Hf4SiP(101) (P4/mcc), 6.0 Å slab by DFT (r2SCAN) => surface energy γ 2.18 J/m^2
Cs2SeCl6 (Fm-3m), (110) surface, 7.3 Å film by DFT (r2SCAN) => surface energy γ 0.12 J/m^2
Sr2InReO6 (P21/c), (010) surface, 8.6 Å film by hybrid DFT (HSE06) => surface energy γ 1.23 J/m^2
beta-PtO2 (Pnnm), (100) surface, 6.7 Å film by HISS (remark: doubtful: it includes the strain energy of another functional's geometry) => surface energy γ 2.56 J/m^2